{"compound": "LaRh2GaSn", "space_group": "P4/nmm", "method": "r²SCAN", "electrons per atom (filled shells, La 5d)": 2.0, "band centre from the Fermi level (filled shells, La 5d) [eV]": -2.54, "electrons per atom (filled shells, La 4f)": 0.2, "band centre from the Fermi level (filled shells, La 4f) [eV]": -1.80, "electrons per atom (filled shells, Rh 4d)": 8.4, "band centre from the Fermi level (filled shells, Rh 4d) [eV]": -2.52}
{"compound": "tetragonal Y₄PtSe₃", "space_group": "I4/mmm", "method": "r²SCAN", "remark": "metallic, and in good metals electrons carry most of the heat", "bulk over shear modulus": 1.98, "longitudinal sound speed [km/s]": 4.31, "transverse sound speed [km/s]": 2.37, "mean sound speed [km/s]": 2.64, "Debye temperature [K]": 271, "minimum lattice thermal conductivity [W/(m K)]": 0.60}
{"compound": "triclinic C₁₈H₁₃BrN₂O", "space_group": "P1̄", "method": "r2SCAN+rVV10", "electron mass (at 8° from [110]) [m_e]": 3.9, "electron mass (at 4° from c) [m_e]": 8.0, "electron mass (at 11° from [1−10]) [m_e]": 9.7}
{"compound": "orthorhombic Ba₄MgSi₂N₆", "space_group": "Fddd", "method": "r²SCAN", "electron mass (along a) [m_e]": 0.57, "electron mass (along c) [m_e]": 0.80, "electron mass (along b) [m_e]": 1.8}
{"compound": "orthorhombic CaTiN₂", "space_group": "Pna2₁", "method": "r²SCAN", "mean Bader charge (Ca) [e]": 1.48, "mean Bader charge (Ti) [e]": 2.00, "mean Bader charge (N) [e]": -1.74}
{"compound": "TlMoBr6", "space_group": "P-1", "method": "r2SCAN+U+rVV10", "band centre from the valence band top (filled shells, Br 4p) [eV]": -1.92}
{"compound": "Ca2FeAlPO3", "space_group": "P4/nmm", "method": "HSE", "theoretical band gap [eV]": 0.68}
{"compound": "LaNi2As2", "space_group": "P4/nmm", "method": "r²SCAN", "interband ε2 (0.5 eV)": 64, "interband ε2 (0.75 eV)": 46, "interband ε2 (1 eV)": 24, "interband ε2 (1.25 eV)": 19, "interband ε2 (1.5 eV)": 16, "interband ε2 (2 eV)": 14}
{"compound": "monoclinic Pd₃Zn₇", "space_group": "C2/m", "method": "r²SCAN", "interband ε2 (0.5 eV)": 70, "interband ε2 (0.75 eV)": 27, "interband ε2 (1 eV)": 16, "interband ε2 (1.25 eV)": 13, "interband ε2 (1.5 eV)": 8.9, "interband ε2 (2 eV)": 5.6}
{"compound": "C11H9FN2O3", "space_group": "P-1", "method": "r2SCAN+rVV10", "distance to the next valence band [eV]": 0.20}
{"compound": "monoclinic SrNi₃Zn₉", "space_group": "C2/m", "method": "r²SCAN", "colour CIELAB (L*)": 82, "colour CIELAB (a*)": 0.00, "colour CIELAB (b*)": -1, "colour CIELAB (C*)": 1}
{"compound": "monoclinic C₆H₄Br₂S", "space_group": "P2₁/c", "method": "r2SCAN+rVV10", "energy of formation [eV/atom]": 0.11}
{"compound": "Rb4BiH", "space_group": "Cmcm", "method": "r2SCAN+rVV10", "nearest neighbours (Rb–H) [Å]": 2.76, "nearest neighbours (Rb–Bi) [Å]": 3.84}
{"compound": "monoclinic La₈Ga₂Sb", "space_group": "C2/m", "method": "r²SCAN", "unscreened plasma energy of free electrons [eV]": 2.19, "least unscreened plasma energy over polarisations [eV]": 1.95, "lowest plasmon [eV]": 10.37, "plasmonic quality −ε1/ε2 at 633 nm": 0.34, "sunlight absorbed by an opaque piece [%]": 37, "daylight through a 10 nm film [%]": 21}
{"compound": "hexagonal TiVInC", "space_group": "P6̄m2", "method": "r²SCAN", "net moment [μB/atom]": 0.00}
{"compound": "orthorhombic VIr₂Pd", "space_group": "Amm2", "method": "r²SCAN", "plasma frequency [eV]": 3.59, "rms Fermi velocity [×10⁵ m/s]": 3.14, "resistivity times mean free path [×10⁻¹⁶ Ω m²]": 14.0, "lowest plasma frequency [eV]": 3.49, "highest plasma frequency [eV]": 3.66, "resistivity times mean free path along best axis [×10⁻¹⁶ Ω m²]": 13.2}
{"compound": "rhombohedral PrH₂I", "space_group": "R3̄m", "method": "r2SCAN+rVV10 shifted to the HSE06 gap", "refractive index at long wavelengths": 2.38, "electronic permittivity": 5.67, "refractive index at 589 nm": 2.57, "birefringence at long wavelengths": 0.083, "birefringence at 589 nm": 0.169, "onset of direct absorption at 1 per μm [eV]": 2.69}
{"compound": "tetragonal RbKSrH₄", "space_group": "I4mm", "method": "r2SCAN+rVV10", "theoretical least direct gap [eV]": 3.50}
{"compound": "orthorhombic HfPtGa₂", "space_group": "Cmcm", "method": "r²SCAN", "states at Fermi level with spin-orbit coupling [per eV per atom]": 0.30}
{"compound": "monoclinic Na₂TlIrCl₈", "space_group": "P2/m", "method": "r2SCAN+rVV10", "mean electron mass [m_e]": 1.30}
{"compound": "triclinic BaAg₂GeSe₃S", "space_group": "P1", "method": "r2SCAN+rVV10", "mean electron mass [m_e]": 0.43}
{"compound": "La2Ir2Cu", "space_group": "C2/c", "method": "r²SCAN", "plasma frequency [eV]": 2.79, "rms Fermi velocity [×10⁵ m/s]": 3.32, "resistivity times mean free path [×10⁻¹⁶ Ω m²]": 22.4, "lowest plasma frequency [eV]": 2.48, "highest plasma frequency [eV]": 3.13, "resistivity times mean free path along best axis [×10⁻¹⁶ Ω m²]": 18.9}
{"compound": "monoclinic Li₃Ni₃O₃F₅", "space_group": "Cm", "method": "r2SCAN+U", "electron density of states mass [m_e]": 3.0, "effective density of conduction states at 300 K [per cm³]": 1.3e+20, "distance to the next conduction band of its spin [eV]": 0.28, "distance to the conduction bottom of the other spin [eV]": 1.89, "hole mass [m_e]": 2.5, "hole density of states mass [m_e]": 2.1}
{"compound": "orthorhombic V₁₂Rh₃Pt", "space_group": "Pmmm", "method": "r²SCAN", "bulk modulus [GPa]": 235}